Computed values

r2SCAN+U run on monoclinic potassium manganese tin oxide (KMnSn₃O₈) (Cm) finished: Bader volume averaged over K sites = 20.1 Å³, Bader volume averaged over Mn sites = 8.0 Å³, Bader volume averaged over Sn sites = 10.1 Å³, Bader volume averaged over O sites = 14.1 Å³
DFT-r2SCAN run on monoclinic Ca-Sc-Pt compound Ca₂ScPt₂ (C2/c) finished: single-crystal elastic constant C46 = 1.3 GPa
DFT-r2SCAN run on monoclinic Mg-Ga compound Mg₃Ga₈ (C2/m) finished: 4s-projected local density of states at the Fermi level per eV per gallium atom = 0.11, 4p-projected local density of states at the Fermi level per eV per gallium atom = 0.30
r2SCAN+rVV10 run on PrPdI (P-3m1) finished: m_n* parallel to the (001) plane = 1.7 mₑ, effective mass of electrons along the crystallographic c axis = 7.7 mₑ
DFT-r2SCAN run on BaLa2NbN4 (Cmcm) finished: density of states at the Fermi level = 0.37 per eV per atom
DFT-r2SCAN run on tetragonal Y-Mg-Ga compound YMg₄Ga₂ (P4₂/mnm) finished: abs. cross section per particle volume (small sphere in water, 400–700 nm) = 15 μm²/μm³, abs. cross section per particle volume (small sphere in water, 700–1350 nm) = 4.5 μm²/μm³
DFT-r2SCAN run on triclinic Hf₇O₁₆Si (P1) finished: formation energy relative to the convex hull = 96 meV/atom, cohesive energy (E_coh) = 7.56 eV/atom, mass density = 9.46 g/cc, formation enthalpy with spin-orbit coupling = -3.614 eV/atom, atomisation energy per atom including spin-orbit effects = 7.46 eV/atom
DFT-r2SCAN run on orthorhombic Mo-Ni-Rh compound MoNi₁₄Rh (Amm2) finished: saturation magnetization = 0.59 T, P(E_F) = -61 %
DFT-r2SCAN run on cubic Ti-Cu-Zn compound TiCu₂Zn (Fm3̄m) finished: first-neighbor distance r(Cu–Zn) = 2.57 Å, first-neighbor distance r(Ti–Cu) = 2.57 Å
DFT-r2SCAN run on tetragonal magnesium manganese phosphide (MgMnP) (P4/nmm) finished: logarithmic derivative of the magnetic moment with respect to volume = 1.25, bulk modulus (K) = 67.2 GPa
DFT-r2SCAN run on trigonal F₆KNaTe (P312) finished: atomic volume = 18.1 Å^3/atom
DFT-r2SCAN run on monoclinic La-Pd-Cu-Sn compound LaPdCuSn₂ (P2₁/m) finished: reflectivity (450 nm) = 43 %, reflectivity (550 nm) = 47 %, reflectivity (633 nm) = 52 %, reflectivity (650 nm) = 52 %